Computed values

crystal, system, functional, remark, Cu 2p3/2 core-level binding energy relative to EF (calibrated against one experimental peak) [eV], ΔBE(Cu 2p3/2) vs. the substrate peak [eV]
clean Cu(111), "surface Cu atom (bonded to 9 Cu, and to O of the adsorbate; 0.1 Å above the adsorbate-free surface's top heavy atom) beside intact adsorbed SiPh(OMe)3, surface coverage 0.67 nm⁻²", PBEsol ΔSCF on r2SCAN+rVV10 geometries, "its lab check passed, but had no case like this", 932.50, -0.31